With the study of a defect in DD-RSH-CAM (with r²SCAN+rVV10's lattice and size correction), we obtain for V(O) in hafnium silicate (HfSiO4) (I4_1/amd) an anion vacancy's donor level below the conduction-band bottom, by DD-RSH-CAM of 4.71 eV, a defect's acceptor level by DD-RSH-CAM, above the valence-band top of 7.44 eV and a defect's deepest level by DD-RSH-CAM, from the nearer band edge of 4.23 eV. With the study of a defect in DD-RSH-CAM (with r²SCAN+rVV10's lattice and size correction), we obtain for Cl vacancy in MgBeCl4 (Cmcm) an anion vacancy's donor level below the conduction-band bottom, by DD-RSH-CAM of 2.27 eV, a defect's acceptor level by DD-RSH-CAM, above the valence-band top of 5.64 eV and a defect's deepest level by DD-RSH-CAM, from the nearer band edge of 2.27 eV. With the study of a defect in DD-RSH-CAM (with r²SCAN's lattice and size correction), we obtain for F vacancy in BaSiF6 (R-3m) an anion vacancy's donor level below the conduction-band bottom, by DD-RSH-CAM of 4.41 eV, a defect's acceptor level by DD-RSH-CAM, above the valence-band top of 10.70 eV and a defect's deepest level by DD-RSH-CAM, from the nearer band edge of 4.41 eV. Calculations on V(O) in sodium tantalate (NaTaO3) (R-3) with the study of a defect in DD-RSH-CAM (with r²SCAN's lattice and size correction) yield an anion vacancy's donor level below the conduction-band bottom, by DD-RSH-CAM of 2.94 eV, a defect's acceptor level by DD-RSH-CAM, above the valence-band top of 6.74 eV and a defect's deepest level by DD-RSH-CAM, from the nearer band edge of 2.94 eV.